BCl3/SrO-terminated tetragonal SrTiO3(001) (clean), molecular adsorption, coverage 0.83 nm⁻²; ωB97M-V//r2SCAN+rVV10 (remark: not checked against measurements; the real surface's reconstruction is left out); E_ads (negative for stable adsorption) -4.30 eV
bare TiN(100), surface Ti atom (bonded to 5 N, and to Al of the adsorbate; 0.1 Å below the adsorbate-free surface's top heavy atom) beside the adsorbed product of the step AlCl3 → AlCl2* + Cl*, coverage 0.86 per nm²; RPBE ΔSCF on r2SCAN+rVV10 geometries (remark: its lab check passed, but had no case like this; its calibration, in a metal, may not carry over; the product may have lower forms); Ti 2p3/2 core-level binding energy relative to E_F (calibrated against one experimental peak) 454.64 eV
m-HfO2, F_i-Ti_Hf pair, charge -2, spin 1/2, about C1 symmetry, nucleus: Hf with 7 O at 2.06 to 2.24 Å, 3.37 Å from the atom with the most spin; r2SCAN on HSE06 geometries (remark: hardly checked against measurements for such a metal; the isotropic part lacks core polarization); ¹⁷⁷Hf isotropic hyperfine parameter a_iso 7.76 MHz; axial part (A∥ − A_iso)/2 of the ¹⁷⁷Hf hyperfine tensor -0.23 MHz
molybdenum carbide MoC in P-6m2, beryllium hopping between interstitial positions; PBEsol on r2SCAN geometries (remark: not checked against measurements); barrier to migration parallel to the (001) plane 4.35 eV; E_m (3D), upper bound 6.12 eV; highest saddle-point energy along the Be diffusion path relative to bulk Be 4.75 eV
aqueous InF2(H2O)-OIn(OH)2(H2O) + H2O2 reaction (In–O cleaved, etchant O–O bond preserved, In2O3 cluster model), with 3 extra explicit water molecules and 1 M etchant, route where the new group first attaches to the metal; PBE0-D3(BJ)/SMD//B3LYP-D4 (remark: this method missed its lab check; a structure keeps a stray imaginary mode; the metal has fewer neighbors than in many solids, so may react far more easily than its film; the metal may hold too few waters; ωB97M-V's barriers on metals are below measured ones; forms with a further bridge, which can be much lower, were left out); maximum Gibbs energy rise from the reactants or any minimum to a later transition state at 25 °C 45.7 kJ/mol; base-10 logarithm of the per-bond Eyring rate in s⁻¹ at 25 °C and an etchant concentration of 1 mol L⁻¹ 4.8
gaseous Ir(CH3CH2O)F5; ωB97X-D3(BJ); dipole moment 5.44 D
hexagonal GaN, V_Ga-Al_Ga pair, spin magnetic moments of 2 and 3 μB in charge states +1 and 0, respectively, metastable in charge state +1; DD-r2SCAN (remark: may be a broken-symmetry spin state; the spin is unsure; such values missed their lab check); E_em for electron capture at q = +1 (vertical, if radiative) 2.26 eV; vertical excitation energy from the defect level to the CBM, initial charge state 0 3.27 eV; vertical emission energy for radiative hole capture at charge state 0 0.43 eV; optical ionization energy (vertical) for hole detrapping from charge +1 1.43 eV
non-crystalline SiO2 bearing 4.1 surface OH groups per nm², reaction O-SiH2Me* + H2O → O-SiHMe(OH)* + H2 (co-reactant's ligand exchange; following O-H* + SiH3Me → O-SiH2Me* + H2; the grafted Si is bonded to one O of the surface), lateral cell size 1.45 nm²; RPBE//r2SCAN+rVV10 (remark: not checked against measurements; one patch of a glass that a learned potential made); ΔE_ads of the pre-reaction complex (negative when bound) -0.26 eV; overall reaction energy ΔE (isolated reactants → isolated products) -1.04 eV; net energy change from isolated reactants to isolated products at the most favorable site examined -0.97 eV; reaction energy from isolated reactants to adsorbed products (before desorption) -1.04 eV; gaseous product desorption energy 0.00 eV